Computed values

compound; system; functional; remark; result
Si(001)-2×1 surface with an Ge top layer, H-covered apart from the reacting site; band of the symmetric Ge-Si stretch of Si bonded to two Ge (one mode per cell) at the reacting site after the step SiH2* → Si* + H2(g) (bridging the two atoms of one dimer (Ge and Ge)), supercell cross-section 2.4 nm²; rev-vdW-DF2; "not checked against measurements; the product may have lower forms"; infrared intensity per cell for polarization perpendicular to the surface 1.0 km/mol
hydroxylated (101) face of α-cristobalite SiO₂ with 4.9 OH nm⁻² present as single silanols; "band of the wag of CH2 bonded to C and N (mixed with the umbrella of CH3 bonded to C; the lower in wavenumber of 2 such; one mode per cell) at the reacting site after the step O-H* + SiMe3(NEt2) → O-SiMe2(NEt2)* + CH4, supercell cross-section 1.6 nm²"; rev-vdW-DF2; "not checked against measurements; the product may have lower forms"; infrared intensity per cell for polarization perpendicular to the surface 2.7 km/mol
hydroxylated (1̄11) face of monoclinic-phase HfO₂ with singly coordinated OH at 2.3 nm⁻² and bridging OH at 2.3 nm⁻²; band of the O-H stretch of hydrogen-bonded OH bonded to two Hf (one mode per cell) at the reacting site after the step O-H* + RuCp2 → O-Ru(C5H5)* + CpH, supercell cross-section 1.3 nm²; DFT-PBEsol; "not checked against measurements; the product may have lower forms; rough, from few k-points"; IR band intensity per simulation cell (sum over both field directions parallel to the surface) 2300 km/mol
amorphous InGaZnO₄ with 6.9 OH/nm²; "band of the bend of OH bonded to two Zn (the 3rd highest in wavenumber of 3 such; one mode per cell) at the reacting site before the step O-MoO2Cl* + H2O → O-MoO2(OH)* + HCl (earlier: MoO2Cl2 binds at O-H and loses Cl as HCl), supercell cross-section 1.2 nm²"; DFT-PBEsol; "not checked against measurements; one small patch, and a learned potential made the glass; rough, from few k-points"; IR band intensity per simulation cell (sum over both field directions parallel to the surface) 31 km/mol
β-Si₃N₄(0001) surface terminated with 6.0 NH₂ and 6.0 NH per nm²; "band of the N-C stretch of CH3 bonded to N (mixed with the N-C stretch of CH2 bonded to C and N; C-C stretch of CH3 bonded to C; the highest in wavenumber of 3 such; one mode per cell) at the reacting site after the step N-H* + Hf(NEtMe)4 → N-Hf(NEtMe)3* + HNEtMe, supercell cross-section 1.5 nm²"; r2SCAN+rVV10; "not checked against measurements; the product may have lower forms"; infrared intensity per cell for polarization perpendicular to the surface 1.0 km/mol
bare Ru(0001); band of the antisymmetric Ru-O stretch of O bonded to three Ru (3 modes per cell) at the reacting site after the step RuO4 → RuO3* + O*, 1.0 nm² cell; rev-vdW-DF2; "not checked against measurements; the product may have lower forms"; infrared intensity per cell for polarization perpendicular to the surface 0.4 km/mol